Computed values

[r2SCAN on HSE06 geometries] GaN, Zn_Ga center, charge 0, spin 1/2, about Cs symmetry, nucleus: Ga with 4 N at 1.93 to 1.96 Å, 4.62 Å from the atom with the most spin, mean of 2 alike (remark: the isotropic part lacks core polarization; in a test radical the isotropic part was over 25% off the all-electron value): isotropic ⁶⁹Ga hyperfine coupling a = -19.7 MHz, axial ⁶⁹Ga hyperfine coupling b (A∥ = a + 2b) = 0.94 MHz